crystal & symmetry & theory & average distance from the Zr site to its 6 nearest neighbors [Å] \\
\hline
Zr$_5$Nb$_2$N$_7$ & C2/m, monoclinic & DFT (PBE) & 2.276 \\
Zr$_3$SiO$_8$ & P2/m, monoclinic & DFT (PBE) & 2.104 \\
Hf2Zr2S7Se & Cm & DFT (r2SCAN) & 2.582 \\
ZrSSe & P2$_1$/m, monoclinic & r²SCAN+D3(BJ) & 2.626 \\